Computed values

formula; space group; method; absorption of a small sphere in water (400 to 700 nm) [μm²/μm³]; absorption of a small sphere in water (700 to 1350 nm) [μm²/μm³]
Pt3Ga2; P63/mmc; r²SCAN; 11; 4.9
BaInZn2; #160; r²SCAN; 17; 7.4
Ca8Pt2Rh3; #65; r²SCAN; 29; 6.4
Ca2GaSn; Amm2; r²SCAN; 15; 5.0
BaMnAgP; P4/nmm; r²SCAN; 21; 10
CoPt5Zn4; P4/mmm; r²SCAN; 18; 4.8
La3Zn3Al2; Cmcm; r²SCAN; 16; 4.7
Mg3RuPd2Sn3; P-62m; r²SCAN; 16; 5.7
Fe3Zn4; #139; r²SCAN; 17; 4.6
AgAuPd2; #160; r²SCAN; 21; 3.8
Hf2Pd2Zn3; #12; r²SCAN; 19; 5.0
HfTi5Zn4; P4/mmm; r²SCAN; 17; 4.6
B4PdY; #139; r²SCAN; 19; 6.4
CoGaNSr2; #123; r²SCAN; 24; 10
Se4Sn2Sr; #63; r²SCAN+rVV10; 7.5; 7.0
Al5PdZr; #123; r²SCAN; 14; 6.3